Calculated properties

When a N_O-Y_Hf pair in monoclinic HfO2 (net charge +4, oxygen site of coordination number 3, defect symmetry C1) is calculated with PBEsol at r2SCAN's lattice, the interatomic distance d_N–O from the defect N, averaged over 2 adjacent O atoms is 1.274 Å.

We ran RPBE at r2SCAN's lattice on the point defect N_i in monoclinic ZrO2 (P21/c) (q = +2, point group C1) and found that its interatomic distance d_N–O from the defect N, averaged over 2 adjacent O atoms is 1.377 Å.